First-principles data

With r2SCAN, we obtain for La2Pd5GaO2 in I4/mmm, No. 139 an E_f of -1.52 eV/atom. Calculations on ZnGa2Ge2O8 in Cmce with r2SCAN yield an E_f of -1.85 eV/atom. Calculations on SiO2 in P21 with r2SCAN yield an E_f of -1.73 eV/atom. When SiO2 (α quartz, P3121) is measured, the formation enthalpy is -911 kJ/mol (298.15 K). Calculations on BaGa(BO3)F2 in P63/m with r2SCAN yield an E_f of -3.06 eV/atom. With r2SCAN, we obtain for Fe5Co2Ni in I4/mmm, No. 139 an E_f of -0.13 eV/atom. Calculations on Cs8Po in I4/m, No. 87 with r2SCAN yield an E_f of -0.34 eV/atom. Calculations on FeNiB2 in Pmc2_1, No. 26 with r2SCAN yield an E_f of -0.26 eV/atom. Calculations on 2H-LiNbS2 with r2SCAN+rVV10 yield an E_f of -1.52 eV/atom. With r2SCAN+rVV10, we obtain for Pb(IO3)2 in P2_1, No. 4 an E_f of -0.63 eV/atom. When Pb(IO3)2 (phase not stated) is measured, the formation enthalpy is -118.4 kcal/mol (298 K). With r2SCAN+U, we obtain for TiTaO4 in C2, No. 5 an E_f of -3.19 eV/atom. Calculations on Tl2HgSe2 in I4/mmm with r2SCAN+rVV10 yield an E_f of -0.24 eV/atom. Calculations on Si20C3 in Pm-3n, No. 223 with r2SCAN yield an E_f of 0.24 eV/atom. With r2SCAN, we obtain for PdAu2Be3 in P-3m1, No. 164 an E_f of -0.26 eV/atom. With HSE06, we obtain for PbZrO3 in P21/c an E_f of -2.52 eV/atom. Calculations on Ni3In2Sb in P6/mmm, No. 191 with r2SCAN yield an E_f of -0.17 eV/atom. Calculations on TiMo2N2 in R-3m with vdW-DF-cx yield an E_f of -0.96 eV/atom. With r2SCAN, we obtain for Lu4Ti3O12 in P-1 an E_f of -3.63 eV/atom. With r2SCAN+rVV10, we obtain for PbYBiZrO6 in R3, No. 146 an E_f of -2.67 eV/atom. With HSE06+D3, we obtain for ilmenite CdSnO3 in R-3, No. 148 an E_f of -1.54 eV/atom. With r2SCAN+rVV10, we obtain for Pt3Te4 in P-3m1, No. 164 an E_f of -0.38 eV/atom. Calculations on W3N in R-3c, No. 167 with r2SCAN yield an E_f of -0.04 eV/atom. Calculations on Pd4Ag3H3 in R-3m, No. 166 with r2SCAN+rVV10 yield an E_f of -0.07 eV/atom. Calculations on YSc3V2B12 in P6/mmm with r2SCAN yield an E_f of -0.82 eV/atom. With r2SCAN, we obtain for Ca3PtP2 in Pnma, No. 62 an E_f of -1.23 eV/atom.